- NaLiSe2 (P63/mmc): DFT (PBEsol) relative energy taking the P3m1 atomic ordering with 50% unlike-species pairs as zero -6.700 meV per atom
- TiSi₃O₈ (P-3m1), P3m1 chemical order, 20% hetero-pairs: DFT (PBEsol) relative energy taking the P3m1 atomic ordering with 50% unlike-species pairs as zero 14.99 meV per atom
- ordered Na₀.₅Li₀.₅S (P-6m2): HSE03 (remark: doubtful: it includes the strain energy of another functional's geometry) relative energy taking the P3m1 atomic ordering with 50% unlike-species pairs as zero 0.182 meV per atom